Computed values

compound; space group; case; theory; remark; result
orthorhombic FrHO; Cmc2_1, No. 36; neutral francium self-interstitial, vs. pure elements, 36 atoms/cell; HSE06; doubtful: it includes the strain energy of another functional's geometry; ΔE_f 5.99 eV
rock-salt ScSe; Fm-3m; Na substituting for Sc, 1 in 16; r2SCAN+SOC; -; substitution energy -0.20 eV
trigonal NbPtS4; P-3m1, No. 164; bromine substitutional on sulfur (next to 3 Nb), on 1 of 16 sublattice sites; HSE06+D3(BJ); -; density of states N(E) averaged over approximately E_F ± 0.4 eV 0.253 states/eV per atom
CV2; P-3m1; Se substituting for C, 1 in 9; SCAN+rVV10; doubtful: it includes the strain energy of another functional's geometry; substitution energy 3.77 eV
tetragonal Au7AgGa2Sb2; I4/mmm, No. 139; neutral gold vacancy (6-fold site), vs. pure elements, 24 atoms/cell; PBEsol; -; ΔE_f 1.10 eV
Ga2SiSe; I-42d; -; HSE06; -; bulk elastic modulus 62 GPa
trigonal Hf2Nb4CN5; P3m1, No. 156; neutral niobium vacancy (site 4 of 4), 48 atoms/cell; rMS-RPBEl; -; density of states N(E) averaged over approximately E_F ± 0.4 eV 0.296 states/eV per atom
rhombohedral CaHgBr2(11-20); R-3m, No. 166; slab thickness = 8.3 Å; HSE06; -; IP 5.59 eV
Y6As5S; C2/m; La substituting for Y (site 2 of 2), 1 in 18; r2SCAN; -; density of states N(E) averaged over approximately E_F ± 0.4 eV 0.168 states/eV per atom
rhombohedral Sc4Pd2Ag(0001); R-3m, No. 166; slab thickness = 22.2 Å; PET-OMat-S (machine-learned potential); -; E_surf 0.86 J/m^2
tetragonal Ni4ZnAl3; P4/mmm, No. 123; -; SevenNet-0 (machine-learned potential); -; frequency of the lowest Γ-point optical mode (negative values denote imaginary frequencies) 79.71 cm-1
triclinic LiCdInSe3; P1, No. 1; -; r2SCAN; -; bulk elastic modulus 38 GPa